Computed values

Crystal & Symmetry & System & Functional & Remark & Result \\
\hline
Ir$_4$Co & R$\bar{3}$m, No. 166 & - & DFT-PBEsol & - & lattice parameter along the a axis 2.683 angstrom; unit-cell parameter c 32.33 angstrom; mass density 20.46 g/cm3; mean nearest-neighbor separation 2.613 angstrom; minimum interatomic distance 2.567 angstrom \\
Cu$_2$ZnO$_4$ & I4$_1$/amd, No. 141 & - & DFT-PBEsol & not the ground state; doubtful: the moment doesn't fit the electron count, so bands are partly filled on this k-mesh & density of states within about 0.4 eV of the Fermi energy 0.529 states/eV per atom; spin polarization P close to the Fermi level 17.08 %; highest spin magnetic moment among all atomic sites 0.826 μ_B \\
Mg$_2$Cd$_3$Zn$_3$S$_8$ & Pm, No. 6 & neutral zinc on the cadmium site ($\mathrm{Zn_{Cd}}$) (site 1 of 3), 32-atom cell & DFT-r2SCAN & - & computed width of the largest electronic gap close to E$_F$ 2.308 eV; computed energy gap between occupied and unoccupied states 2.308 eV \\
Ba$_3$IrO$_7$(100) surface & P4/mbm, No. 127 & 7.8 Å film & DFT-r2SCAN & - & computed E$_g$ 0.0 eV \\
Mn$_3$Ga$_2$Al(100) surface & Cmmm, No. 65 & 5.7 Å film & DFT-r2SCAN & - & density of states within about 0.2 eV of the Fermi energy 0.558 states/eV per atom; spin polarization P close to the Fermi level -44.43 %; highest spin magnetic moment among all atomic sites 3.929 μ_B \\
LaRh$_2$Zn$_5$ & Immm, No. 71 & gallium-for-zinc substitution ($\mathrm{Ga_{Zn}}$) (9-fold site), 1 in 20 & DFT-PBEsol & - & substitutional energy -0.5 eV \\
MgZn$_6$O$_7$ & R3m, No. 160 & - & DFT (LDA) & doubtful: it includes the strain energy of another functional's geometry & ΔH$_f$ -1.8 eV per atom \\
FeCoPt(110) surface & I4mm, No. 107 & 9.5 Å film & DFT (LDA) & doubtful: it includes the strain energy of another functional's geometry & surface energy 2.7 J/m^2 \\
orthorhombic Au2 Ge1 S4 Zn1 & Pmn2$_{1}$ & - & DFT-r2SCAN & - & average volume per atom 22 Å³ per atom \\
HfZrAg & P4/nmm & - & r²SCAN+rVV10+SOC & - & density of states within about 0.2 eV of the Fermi energy 0.945 states/eV per atom \\
HfZrMoZn & F-43m & - & PET-OMAD-S (machine-learned potential) & - & lowest zone-center optical phonon frequency (negative if imaginary) 149.1 cm⁻¹ \\
WAu & Pm$\bar{3}$m, No. 221 & - & DFT-PBEsol & - & average volume per atom 16 Å³ per atom \\